DFT-r2SCAN run on Rb2CuAuCl2Br4 (I4/mmm), (100) surface, 11.1 Å film finished: ionization energy = 5.97 eV
DFT-HSE06 run on CaBe2N2 (I4/mcm), (100) surface plane, thickness t = 5.5 Å finished: ionization energy = 5.25 eV